Calculated properties

[PBEsol on r2SCAN+rVV10 geometries] a free-standing (-111) film of 6 cation layers cut from monoclinic (P21/c) ZrO2, bare, doped with 1 Ta for Zr and 1 N for O per 44 Å² cell, dopants in the outermost cation layer (remark: not checked against measurements): solution energy (taking up monoclinic TaON and giving off monoclinic ZrO2) = 0.112 eV per Ta, change on doping in the vacuum-level step (face near the dopants minus far face) = -0.18 eV